Computed values

HSE06 hybrid DFT gives near-interface oxygen vacancy in a-Al2O3/a-SiO2 (distance to interface 1 = 5.2 Å, in a-Al2O3, Al coordination number 4) (remark: one site in one model; a metastable level; the glass itself may hold the carrier; not converged with the cell's size; this method missed its lab check) a -1/-2 CTL referenced to the VBM of amorphous Al2O3 of 4.76 eV, a CTL (-1/-2) depth below the a-Al2O3 CBM of 0.67 eV, a -1/-2 CTL referenced to the VBM of amorphous SiO2 of 5.28 eV and a CTL (-1/-2) depth below the a-SiO2 CBM of 2.19 eV.